First-principles data

Formula  Case  Method  Result
gas-phase protonolysis WO2Cl2 + CH3CH(CH3)OH → WO2(CH3CH(CH3)O)Cl + HCl  -  ωB97X-D3(BJ)  W-Cl distance (reacting bond in the first reactant) 2.25 Å; W-Cl Mayer bond order (reacting bond in the first reactant) 1.09; Hirshfeld charge on the W in the first reactant 0.78 e; H-O distance (reacting bond in the second reactant) 0.96 Å; H-O Mayer bond order (reacting bond in the second reactant) 0.98
TS of the protolysis WCl5I(g) + HI(g) → WCl4I2(g) + HCl(g)  on the singlet potential energy surface  ωB97X-D3(BJ)  W-Cl distance (breaking bond) 2.57 Å; W-Cl Mayer bond order (breaking bond) 0.68; H-I distance (breaking bond) 1.72 Å; H-I Mayer bond order (breaking bond) 0.69; W-I distance (forming bond) 2.90 Å; W-I Mayer bond order (forming bond) 0.65